Relaxed structures from a DFT study of the reaction Si3H8* → SiH3SiHSiH3* + H* on Ni/Si-terminated NiSi(111) precovered with 1.3 iPr-amd per nm²

They can include metastable forms and reference structures, such as a clean host or a free molecule. Learned potentials proposed many of the starting structures, and made any amorphous part.

A slab (C16H34N4Ni56Si64), relaxed in rev-vdW-DF2 with the first 68 atoms held:
174
Lattice="12.7812 0 0 -2.3901 12.0786 0 0 0 27.5" pbc="T T F"
Si 12.391 1.375 6
Si 5.402 4.395 6
Si 11.195 7.415 6
Si 4.207 10.434 6
Ni 7.761 0.351 6.214
Ni 0.773 3.371 6.214
Ni 6.566 6.391 6.214
Ni -0.422 9.41 6.214
Si 2.795 2.331 6.349
Si 8.588 5.351 6.349
Si 1.6 8.37 6.349
Si 7.393 11.39 6.349
Si 8.068 2.721 6.425
Si 1.08 5.741 6.425
Si 6.873 8.76 6.425
Si -0.115 11.78 6.425
Ni 10.09 1.681 6.56
Ni 3.102 4.701 6.56
Ni 8.895 7.721 6.56
Ni 1.907 10.74 6.56
Si 5.46 0.657 6.774
Si 11.253 3.677 6.774
Si 4.265 6.697 6.774
Si 10.058 9.716 6.774
Ni 4.741 2.824 7.511
Ni 10.534 5.844 7.511
Ni 3.546 8.863 7.511
Ni 9.339 11.883 7.511
Ni 1.213 1.257 7.78
Ni 7.007 4.277 7.78
Ni 0.018 7.296 7.78
Ni 5.811 10.316 7.78
Si 7.483 0.404 8.517
Si 0.494 3.424 8.517
Si 6.288 6.443 8.517
Si -0.701 9.463 8.517
Ni 8.646 2.4 8.731
Ni 1.658 5.42 8.731
Ni 7.451 8.439 8.731
Ni 0.463 11.459 8.731
Si 10.668 1.36 8.866
Si 3.16 1.75 8.942
Si 3.68 4.379 8.866
Si 8.953 4.77 8.942
Si 9.473 7.399 8.866
Si 1.965 7.789 8.942
Si 2.485 10.419 8.866
Si 7.758 10.809 8.942
Ni 5.182 0.71 9.077
Ni 10.975 3.73 9.077
Ni 3.987 6.749 9.077
Ni 9.78 9.769 9.077
Si 6.345 2.706 9.291
Si -0.643 5.725 9.291
Si 5.15 8.745 9.291
Si -1.838 11.765 9.291
Ni -0.167 1.853 10.028
Ni 5.627 4.873 10.028
Ni -1.362 7.892 10.028
Ni 4.432 10.912 10.028
Ni 9.087 0.286 10.296
Ni 2.099 3.305 10.296
Ni 7.892 6.325 10.296
Ni 0.903 9.345 10.296
Si 8.368 2.453 11.033
Si 1.38 5.472 11.033
Si 7.173 8.492 11.033
Si 0.185 11.512 11.033
Ni 3.724 1.437 11.236
Ni 9.528 4.439 11.212
Ni 2.529 7.459 11.215
Ni 8.3 10.5 11.257
Si 5.756 0.379 11.413
Si 11.015 0.801 11.44
Si 11.571 3.411 11.402
Si 4.555 6.406 11.403
Si 10.32 9.412 11.417
Si 4.034 3.807 11.469
Si 9.812 6.812 11.507
Ni 4.829 8.772 11.528
Si 2.821 9.844 11.477
Ni -2.161 11.782 11.529
Ni 6.056 2.747 11.587
Ni -0.934 5.772 11.576
Si 7.237 4.75 11.793
Si 0.244 7.766 11.794
Si 1.421 1.712 11.856
Si 6.003 10.781 11.878
Ni 6.504 6.939 12.527
Ni -0.496 9.942 12.518
Ni 7.685 0.917 12.618
Ni 0.718 3.936 12.607
Ni 9.961 2.375 12.828
Ni 2.961 5.397 12.843
Ni 8.731 8.397 12.874
Ni 1.745 11.409 12.853
Si 3.493 1.446 13.597
Si 9.215 4.444 13.581
Si 2.222 7.459 13.597
Si 8.045 10.491 13.638
Ni 11.521 0.492 13.662
Ni 4.53 3.537 13.707
Ni 10.305 6.537 13.738
Ni 3.322 9.553 13.699
Si 5.276 8.447 13.821
Si -1.747 11.414 13.818
Si -0.545 5.41 13.943
Si 6.451 2.402 13.962
Si 11.927 2.842 13.961
Ni 6.86 4.676 13.991
Si 4.925 5.904 13.992
Ni -0.138 7.688 13.991
Si 10.698 8.902 14.036
Si 3.69 11.921 13.998
Ni 1.171 1.68 14.144
Ni 5.735 10.794 14.181
Si 9.321 0.691 14.269
Si 2.322 3.688 14.265
Si 8.08 6.597 14.294
Si 1.092 9.608 14.276
H 9.427 2.942 15.676
H 2.394 5.878 15.742
H -0.609 11.705 15.852
N 9.117 0.967 16.048
N 1.606 1.641 16.121
N 2.072 3.895 16.056
H 5.329 8.936 16.114
N 5.927 10.886 16.193
C 9.333 2.337 16.595
C 2.274 5.248 16.642
C 1.733 0.295 16.735
H 11.496 2.142 16.782
H 7.183 2.64 16.807
C 1.908 2.745 16.773
H 0.131 5.614 16.777
C 6.391 11.954 16.804
H 9.988 12.03 16.842
H 3.899 0.448 16.91
H 4.409 4.906 16.935
C 5.587 9.642 16.923
H 7.646 8.961 16.991
H 3.485 10.129 17.067
C 8.114 2.91 17.328
H 8.182 4.009 17.325
C 10.647 2.545 17.355
C 3.574 5.415 17.44
C 1.043 5.806 17.362
C 3.052 0.014 17.467
H 10.812 3.628 17.478
H 3.821 6.487 17.491
H 1.148 6.898 17.454
H 0.812 11.002 17.499
C -1.91 11.934 17.494
C 6.758 8.965 17.644
C 4.29 9.773 17.728
H 6.492 7.914 17.842
H -1.811 10.873 17.776
H 3.998 8.784 18.116
C 2.107 2.778 18.267
C 6.677 12.002 18.284
H 0.302 0.44 18.409
H 10.649 2.089 18.355
H 8.037 2.588 18.377
H 0.903 5.4 18.375
H 7.747 11.795 18.444
H 3.082 0.383 18.501
H 3.179 2.739 18.511
H 3.499 5.043 18.471
H 7.032 9.426 18.602
H 4.359 10.46 18.583
H 8.856 0.91 18.702
H 1.609 1.936 18.75
H 1.703 3.701 18.69
H 6.099 11.265 18.841
